{"formula": "orthorhombic ScHI₂", "sg": "Cmcm", "xc": "rVV10", "volume [Å³/atom]": 24.1}
{"formula": "rhombohedral Ba₂MgAu₆Al (101̄0) surface", "sg": "R3̄m", "case": "film thickness 7.9 Å", "xc": "HSE06", "calculated band gap [eV]": 0.00}
{"formula": "orthorhombic TaNbGa", "sg": "Fmm2", "xc": "PET-OMAD-S (machine-learned potential)", "volume [Å³/atom]": 16.8}
{"formula": "1T-SnS₂", "xc": "rVV10", "calculated band gap [eV]": 0.99, "experiment": "band gap 2.17 eV"}
{"formula": "rhombohedral Sr₂PdZn", "sg": "R3m", "xc": "r2SCAN", "remark": "doubtful", "mean carrier speed at the Fermi energy [10⁵ m/s]": 4.737}
{"formula": "rhombohedral ordered Sc₀.₄Ga₀.₂Al₀.₄N", "sg": "R3̄m", "case": "Sn_Ga, 1/4 substitution", "xc": "HSE06", "calculated max. energy gap near EF [eV]": 2.293, "calculated energy separation between the highest filled and lowest empty states [eV]": 0.000}
{"formula": "purple gold (AuAl₂)", "case": "Sn_Au, dopant: Sn, 12.5%", "xc": "r2SCAN+D3(BJ)-ATM", "DOS within ~0.4 eV of EF [states/eV per atom]": 0.218}
{"formula": "cubic Rh₃Pt", "sg": "Pm3̄m", "case": "Ag_Rh, 1/24 substitution", "xc": "HSE06", "substitution energy [eV]": 0.79}
{"formula": "tetragonal Ta₅Rh₄Pt (1 1 0) surface", "sg": "P4/mmm", "case": "film thickness 8.0 Å", "xc": "r2SCAN", "mean distance to the closest neighbouring atom [Å]": 2.666, "slab thickness d between the centres of the outermost atoms [Å]": 6.039, "minimum nearest-neighbour distance [Å]": 2.609}
{"formula": "rhombohedral Sc₄PdAu₂Ga", "sg": "R3̄m", "case": "In_Ga, 1/4 substitution", "xc": "OFR2", "remark": "doubtful: it includes the strain energy of another functional's geometry", "substitution energy [eV]": 0.35}
{"formula": "orthorhombic Au₇CuIn₂Sb₂", "sg": "Fmmm", "case": "Ag_Au (6-fold site), 1/14 substitution", "xc": "HSE06", "substitution energy [eV]": 0.57}
{"formula": "PtAg", "case": "(10-11) film, about 9 Å thick ({20-21} on the underlying hexagonal axes), with Zn for the outermost Ag", "xc": "LDA", "DOS within ~0.2 eV of EF [states/eV per atom]": 0.776}
{"formula": "triclinic Fe₃Pd₂Ni₂", "sg": "P1̄", "xc": "PBEsol", "volume [Å³/atom]": 12.2}
{"formula": "monoclinic ScSb₃S₆", "sg": "P2₁/m", "case": "La_Sc, 1/4 substitution", "xc": "r2SCAN+D3(BJ)", "unit-cell parameter a [Å]": 11.09, "b-axis length [Å]": 3.780, "c [Å]": 11.51, "average bond length at the dopant site (8 nearest neighbors) [Å]": 2.926, "relative variation of the volume per atom [%]": 2.647}
{"formula": "trigonal CdZn₂Se₃ (112̄0) surface", "sg": "P3m1", "case": "film thickness 8.2 Å", "xc": "r2SCAN", "surface formation energy [J/m^2]": 0.35}
{"formula": "trigonal ordered TaW₀.₅Mo₀.₅N₂", "sg": "P3m1", "case": "neutral W_Ta (site 2 of 2), 32 atoms per supercell", "xc": "PBEsol", "DOS within ~0.4 eV of EF [states/eV per atom]": 0.299}
{"formula": "tetragonal Sr₂Pt₄Ga₃Sn", "sg": "P4̄m2", "case": "neutral Snᵢ, 30-atom cell, chemical potentials of the pure elements", "xc": "MACE-MPA-0 (machine-learned potential)", "remark": "doubtful: a label or description may not fit the structure that was computed", "defect formation energy [eV]": 1.40}
{"formula": "tetragonal ScTiO (1 1 0) surface", "sg": "P4/nmm", "case": "film thickness 4.4 Å", "xc": "r2SCAN", "mean distance to the closest neighbouring atom [Å]": 2.093, "slab thickness d between the centres of the outermost atoms [Å]": 2.432, "minimum nearest-neighbour distance [Å]": 2.063}
{"formula": "InGa7P6Sb2", "sg": "Pm", "xc": "GW (G₀W₀@r2SCAN)", "calculated max. energy gap near EF [eV]": 1.206, "calculated energy separation between the highest filled and lowest empty states [eV]": 1.206}
{"formula": "Ti2ZnGe3", "case": "(110) film, about 8 Å thick (on the ordered crystal's own axes), with Hf for the outermost Ti", "xc": "HISS", "work function φ [eV]": 4.07}
{"formula": "monoclinic ScHfZr₂N", "sg": "P2/m", "case": "Sn_Zr, 1/12 substitution", "xc": "PBEsol", "DOS within ~0.4 eV of EF [states/eV per atom]": 0.889}
{"formula": "tetragonal ordered Cs₀.₅K₀.₅NaSe", "sg": "P4mm", "xc": "HSE06", "conduction-band effective mass [m₀]": 0.27}
{"formula": "cubic HfIr₃", "sg": "Pm3̄m", "xc": "AM05", "DOS within ~0.4 eV of EF [states/eV per atom]": 0.754}
{"formula": "monoclinic Ag₇Al", "sg": "C2/m", "case": "neutral V_Ag (next to 12 Ag), 32 atoms per supercell", "xc": "PBEsol", "DOS within ~0.4 eV of EF [states/eV per atom]": 0.292}